DFT (PBEsol) predicts that a (101) slab of φ-In2Ag (t_film = 8.9 Å) has a WF of 4.1 eV. DFT (PBE) predicts that the (010) surface of HfSiO4 (Cmmm) (13.1 Å film) has an ionization potential of 7.2 eV.